First-principles data

Q: What does PBEsol (partly with r2SCAN force constants) + T-matrix and Boltzmann transport give for Hf on a lattice site in cubic diamond (C) (neutral point defects, number density 1·10²⁰ cm⁻³) (remark: the same calculation in r2SCAN missed its lab check; from a small supercell, whose images affect the defect strongly)?
A: The relative reduction in κ_ph (300 K) is 85 % and the thermal resistivity increment ΔW (300 K) is 2.4 m K/kW.

Q: What does r2SCAN + T-matrix and Boltzmann transport give for F on C's site in 4H-SiC [P63mc] (4H polytype, hexagonal (h) C site, charge +1, F relaxed off the site, no free-carrier scattering, 1e20 defects/cm³, averaged over directions) (remark: this method missed its lab check on dopants that give free carriers; the defect's scattering is probably a little low)?
A: The relative reduction in κ_ph (300 K) is 62 % and the thermal resistivity increment ΔW (300 K) is 3.8 m K/kW.

Q: What does PBEsol (partly with r2SCAN force constants) + T-matrix and Boltzmann transport give for I on a lattice site in Si (charge state +1, free-carrier scattering neglected, defect concentration 1 × 10²⁰ cm⁻³) (remark: the same calculation in r2SCAN missed its lab check on dopants that give free carriers; rough, as its electronic state depends on the k-points)?
A: The relative reduction in κ_ph (300 K) is 65 % and the thermal resistivity increment ΔW (300 K) is 14 m K/kW.

Q: What does r2SCAN + T-matrix and Boltzmann transport give for Sb incorporated on the Al sublattice in α-Al2O3 (defect charge q = 0, n_def = 1 × 10^20 cm^-3, orientation-averaged) (remark: this method missed its lab check; may not be converged in the phonon mesh)?
A: The relative reduction in κ_ph (300 K) is 32 % and the thermal resistivity increment ΔW (300 K) is 12 m K/kW.

Task: estimate the HSE06 (partly with r2SCAN force constants) + T-matrix and Boltzmann transport result for a vacancy on the Al sublattice of AlN (defects of charge -3 at 1×10²⁰ cm⁻³, no scattering by free electrons or holes, mean over crystal directions) (remark: the same calculation in r2SCAN missed its lab check on dopants that give free carriers; the defect's scattering is probably a little low; a lower structure may have been missed; this charge state may not be the stable one).
Answer: relative reduction in κ_ph (300 K) 60 % and thermal resistivity increment ΔW (300 K) 4.4 m K/kW

Task: estimate the PBEsol (partly with r2SCAN force constants) + T-matrix and Boltzmann transport result for Er incorporated on the Zn sublattice in ZnInGaO4 [R3m, no. 160] (ordered structure, charge state +1, phonon-carrier scattering neglected, defect concentration 1×10²⁰ cm⁻³, directionally averaged) (remark: the same calculation in r2SCAN missed its lab check on dopants that give free carriers; the defect's scattering is probably a little low; the real, disordered material conducts heat much less well; probably a little high, from the phonon mesh).
Answer: relative reduction in κ_ph (300 K) 26 % and thermal resistivity increment ΔW (300 K) 15 m K/kW